We ran HSE06 on an O vacancy in a stack of monoclinic ZrO2(010) between TiN(001) electrodes with 5.5 more O per nm² (4.2 Å from the electrode's outer plane at interface 2, in the monoclinic ZrO2, at a site bonded to 3 Zr, 9.2×10¹³ per cm²) (remark: one site in one model; not checked against measurements) and found that its defect formation energy at the electrode Fermi level, referenced to O<sub>2</sub> molecules is 4.32 eV, its energy to scavenge this O into the electrode by exchange with an inner N, which moves towards or into the interface (ΔE < 0 favourable) is 3.40 eV, its energy change on transferring O from this site to a pre-existing N vacancy in the gate metal (negative if favorable) is -0.13 eV and its O transfer energy from this site to the nearer interface (negative = favourable) is 2.72 eV.
When oxygen vacancy in a metal-insulator-metal structure with amorphous Al<sub>2</sub>O<sub>3</sub> and Ru(0001) electrodes (at interface 1, 2.1 Å away from the last atomic plane of the electrode, bonded to 2×Al and 1×Ru, 10.5×10¹³ cm⁻²) is calculated with r²SCAN (remark: one site in one model; not checked against measurements), the defect formation energy at the electrode Fermi level, referenced to O<sub>2</sub> molecules is 3.92 eV, the O scavenging energy, site to electrode interstitial (negative if favorable) is 4.85 eV and the O transfer energy from this site to the nearer interface (negative = favourable) is 0.80 eV.
When O_i in a supercell of m-HfO<sub>2</sub>(010) between Mo(110) electrode slabs (at interface 1, 1.5 Å away from the last atomic plane of the electrode, 9.4×10¹³ cm⁻²) is calculated with LAK (remark: one site in one model; not checked against measurements), the defect formation energy at the electrode Fermi level, referenced to O<sub>2</sub> molecules is -4.64 eV.
We ran LAK on substitutional Al_Ti in the Ti<sub>3</sub>AlC(001)-electrode/a-HfO<sub>2</sub>/Ti<sub>3</sub>AlC(001)-electrode stack (electrode surface layer at interface 1, site coordination 4 Al + 1 C + 1 O, 7.2×10¹³/cm²) (remark: one site in one model; not checked against measurements) and found that its formation energy at the electrode's Fermi level, against fcc Al and hcp Ti is 0.90 eV.
When substitutional Al on the N site in the TiN(001)/m-HfO<sub>2</sub>(010)/TiN(001) MIM stack, O-rich by 7.5 per nm² (electrode surface layer at interface 1, local coordination 5×Ti, areal concentration 9.4×10¹³ cm⁻²) is calculated with r²SCAN (remark: one site in one model; the defect moves or rebonds away from this site; includes another atom's leaving its site; includes a wider rearrangement of the stack; not checked against measurements), the formation energy at the electrode's Fermi level (against fcc Al and N2 molecules) is -2.57 eV.
When an oxygen vacancy in a stack of a-HfO<sub>2</sub> between two TaN(001) electrodes (site in the amorphous HfO<sub>2</sub> film with 4 Hf bonds, 5.7 Å from the electrode's outermost plane at interface 2, 8.0×10¹³ cm⁻²) is calculated with HSE06 (remark: one site in one model; not checked against measurements), the defect formation energy at the electrode Fermi level, referenced to O<sub>2</sub> molecules is 6.15 eV, the O scavenging energy, site to electrode interstitial (negative if favorable) is 5.62 eV, the energy change on transferring O from this site to a pre-existing N vacancy in the gate metal (negative if favorable) is 4.61 eV and the O transfer energy from this site to the nearer interface (negative = favourable) is 2.01 eV.
When an O vacancy in a stack of orthorhombic Hf0.5Zr0.5O2 between TiN(111) electrodes (interface 1, 4.4 Å between the site and the outermost electrode plane, in o-phase Hf<sub>0.5</sub>Zr<sub>0.5</sub>O<sub>2</sub>, nearest neighbours 2 Hf and 1 Zr, 6.3·10¹³ cm⁻²) is calculated with HSE06 (remark: one site in one model; includes a false magnetism of the electrode; far spins add noise; not checked against measurements), the defect formation energy at the electrode Fermi level, referenced to O<sub>2</sub> molecules is 5.89 eV, the O scavenging energy, site to electrode interstitial (negative if favorable) is 7.17 eV, the energy change on transferring O from this site to a pre-existing N vacancy in the gate metal (negative if favorable) is 1.51 eV and the O transfer energy from this site to the nearer interface (negative = favourable) is 0.42 eV.
When substitutional O_N in the a-SiO<sub>2</sub>-based stack between TaN(001) electrodes, O excess 4.0 nm⁻² (in the electrode, 3.5 Å from interface 2, coordinated by 6 Ta, 8.0×10¹³ cm⁻²) is calculated with PBEsol (remark: one site in one model; the defect moves or rebonds away from this site; not checked against measurements), the E<sub>form</sub> (E<sub>F</sub> = electrode Fermi level, μ referenced to molecular O<sub>2</sub> and N<sub>2</sub>) is -0.21 eV.
We ran PBEsol on substitutional Al_Ti in the TiN(001)-electrode/a-Al<sub>2</sub>O<sub>3</sub>/TiN(001)-electrode stack (topmost electrode plane facing the oxide at interface 1, 5 N + 1 O ligands, N<sub>s</sub> = 8.6×10¹³ cm⁻²) (remark: one site in one model; not checked against measurements) and found that its formation energy at the electrode's Fermi level, against fcc Al and hcp Ti is 1.57 eV.
When Ti in place of Si in the a-SiO<sub>2</sub> stack between TiN(001) electrodes, with an added 1.7 O/nm² (at interface 1, 2.1 Å away from the last atomic plane of the electrode, bonded to 1×N and 3×O, 8.6×10¹³ cm⁻²) is calculated with LAK (remark: one site in one model; not checked against measurements), the formation energy at the electrode's Fermi level (against hcp Ti and Si) is -1.68 eV.
We ran LAK on oxygen vacancy in a metal-insulator-metal structure with amorphous HfO<sub>2</sub> and W(110) electrodes (site in the amorphous HfO<sub>2</sub> film with 4 Hf bonds, 4.1 Å from the electrode's outermost plane at interface 1, 8.8×10¹³ cm⁻²) (remark: one site in one model; includes a wider rearrangement of the stack; not checked against measurements) and found that its defect formation energy at the electrode Fermi level, referenced to O<sub>2</sub> molecules is 5.21 eV, its O scavenging energy, site to electrode interstitial (negative if favorable) is 5.87 eV and its O transfer energy from this site to the nearer interface (negative = favourable) is 0.91 eV.
When N_O in the TaN(001)/a-Al<sub>2</sub>O<sub>3</sub>/TaN(001) stack with 4.8 excess O per nm² (at interface 1, 2.1 Å away from the last atomic plane of the electrode, bonded to 2×Al and 1×Ta, 8.0×10¹³ cm⁻²) is calculated with PBEsol (remark: one site in one model; not checked against measurements), the E<sub>form</sub> (E<sub>F</sub> = electrode Fermi level, μ referenced to molecular N<sub>2</sub> and O<sub>2</sub>) is 3.19 eV.
We ran HSE06 on La-for-Si substitution in the Ru(0001)/a-SiO<sub>2</sub>/Ru(0001) stack (excess O: 1.1 nm⁻²) (site in the amorphous SiO<sub>2</sub> film with 4 O bonds, 8.6 Å from the electrode's outermost plane at interface 1, 10.5×10¹³ cm⁻²) (remark: one site in one model; a lone defect's would differ; includes a false magnetism of the electrode; far spins add noise; a hybrid's energy for a metal is a doubtful reference; not checked against measurements) and found that its formation energy at the electrode's Fermi level (against double hcp La and Si) is 0.62 eV.
We ran r²SCAN on an O vacancy in a TaC(001)/monoclinic HfO<sub>2</sub>(001)/TaC(001) stack (3-fold Hf-coordinated site in m-HfO<sub>2</sub>, 4.7 Å from the electrode's outermost plane at interface 2, 7.5×10¹³ cm⁻²) (remark: one site in one model; not checked against measurements) and found that its defect formation energy at the electrode Fermi level, referenced to O<sub>2</sub> molecules is 6.00 eV, its O scavenging energy, site to electrode interstitial (negative if favorable) is 7.21 eV, its energy change on transferring O from this site to a pre-existing C vacancy in the gate metal (negative if favorable) is 3.17 eV and its O transfer energy from this site to the nearer interface (negative = favourable) is 1.11 eV.
When V_N in the a-Ta<sub>2</sub>O<sub>5</sub>/TiN(001) stack (two TiN(001) electrodes, O excess of 5.2 nm⁻²) (electrode surface layer at interface 1, local coordination 5×Ti, areal concentration 8.6×10¹³ cm⁻²) is calculated with LAK (remark: one site in one model; not checked against measurements), the defect formation energy at the electrode Fermi level, referenced to N<sub>2</sub> molecules is 2.56 eV.
We ran HSE06 on interstitial H in a stack of amorphous HfO2 and amorphous SiO2 between TiN(001) electrodes with 1.7 more O per nm² (10.9 Å from the electrode's outer plane at interface 1 (with the amorphous HfO2) and 1.4 Å from the boundary between the oxides, in the amorphous HfO2, 8.6×10¹³ per cm²) (remark: one site in one model; includes a wider rearrangement of the stack; only one void was searched; not checked against measurements) and found that its defect formation energy at the electrode Fermi level, referenced to H<sub>2</sub> molecules is 0.61 eV.
When an O vacancy in a stack of amorphous SiO<sub>2</sub> sandwiched between W(110) electrodes, with an excess of 1.8 O per nm² (at interface 1, 1.7 Å away from the last atomic plane of the electrode, bonded to 1×Si and 2×W, 8.8×10¹³ cm⁻²) is calculated with HSE06 (remark: one site in one model; not checked against measurements), the defect formation energy at the electrode Fermi level, referenced to O<sub>2</sub> molecules is 3.73 eV, the O scavenging energy, site to electrode interstitial (negative if favorable) is 4.60 eV and the O transfer energy from this site to the nearer interface (negative = favourable) is -0.28 eV.
We ran LAK on a Mo vacancy in a stack of amorphous Al2O3 between Mo(110) electrodes (in the electrode, 4.4 Å from interface 1, coordinated by 14 Mo, 8.9×10¹³ cm⁻²) (remark: one site in one model; not checked against measurements) and found that its formation energy at the electrode's Fermi level (against bcc Mo) is 3.05 eV.
We ran HSE06 on the La_Zr defect in an MIM stack of orthorhombic Hf<sub>0.5</sub>Zr<sub>0.5</sub>O<sub>2</sub> between W(001) electrodes (7.5×10¹³ defects/cm² in orthorhombic Hf<sub>0.5</sub>Zr<sub>0.5</sub>O<sub>2</sub>, on a site with 7 O neighbors, 8.1 Å from the electrode's surface plane at interface 2) (remark: one site in one model; a hybrid's energy for a metal is a doubtful reference; not checked against measurements) and found that its defect formation energy at the Fermi energy of the electrode relative to double-hcp lanthanum and hcp zirconium is 0.24 eV.
We ran HSE06 on the O vacancy in Pt(111)/m-HfO<sub>2</sub>(010)/Pt(111) (3-fold Hf-coordinated site in m-HfO<sub>2</sub>, 9.7 Å from the electrode's outermost plane at interface 2, 9.4×10¹³ cm⁻²) (remark: one site in one model; includes a wider rearrangement of the stack; a lone defect's would differ; includes a false magnetism of the electrode; far spins add noise; not checked against measurements) and found that its defect formation energy at the electrode Fermi level, referenced to O<sub>2</sub> molecules is 5.20 eV, its O scavenging energy, site to electrode interstitial (negative if favorable) is 6.36 eV and its O transfer energy from this site to the nearer interface (negative = favourable) is 2.80 eV.
When oxygen vacancy in a metal-insulator-metal structure with amorphous HfO<sub>2</sub> and Ru(0001) electrodes (site in the amorphous HfO<sub>2</sub> film with 3 Hf bonds, 5.5 Å from the electrode's outermost plane at interface 1, 10.5×10¹³ cm⁻²) is calculated with LAK (remark: one site in one model; the defect moves or rebonds away from this site; includes another atom's leaving its site; includes a wider rearrangement of the stack; a lone defect's would differ; far spins add noise; not checked against measurements), the defect formation energy at the electrode Fermi level, referenced to O<sub>2</sub> molecules is 3.79 eV, the O scavenging energy, site to electrode interstitial (negative if favorable) is 4.89 eV and the O transfer energy from this site to the nearer interface (negative = favourable) is 0.33 eV.
When interstitial H in the stack Mo(110)/amorphous SiO<sub>2</sub>/Mo(110), with 1.8 additional O/nm² (at interface 1, 1.0 Å away from the last atomic plane of the electrode, 8.9×10¹³ cm⁻²) is calculated with PBEsol (remark: one site in one model; not checked against measurements), the defect formation energy at the electrode Fermi level, referenced to H<sub>2</sub> molecules is -0.82 eV.
We ran HSE06 on interstitial O in a stack of amorphous Al<sub>2</sub>O<sub>3</sub> between W(110) electrodes with 6.2 more O per nm² (at interface 2, 1.3 Å away from the last atomic plane of the electrode, 8.8×10¹³ cm⁻²) (remark: one site in one model; not checked against measurements) and found that its defect formation energy at the electrode Fermi level, referenced to O<sub>2</sub> molecules is -3.89 eV.